Computed values

Formula	Space group	Method	Second-order elastic constant C13 [GPa]	Second-order elastic constant C33 [GPa]	Second-order elastic constant C44 [GPa]	Poisson's ratio from the Hill-averaged bulk and shear moduli	Speed of sound (longitudinal, polycrystalline) [km/s]	Transverse sound velocity vt of the polycrystalline aggregate [km/s]
BiTlF6	#148	AM05	20.56	41.83	24.58	0.261	2.382	1.354
MgAg2TiSe4	#82	BEEF-vdW	37.21	50.20	12.57	0.387	3.490	1.500
K2CdSnCl6	#146	r2SCAN meta-GGA	23.33	27.36	9.95	0.371	3.641	1.651
NbRh2Co	#123	r2SCAN meta-GGA	196.6	418.2	178.2	0.264	6.531	3.698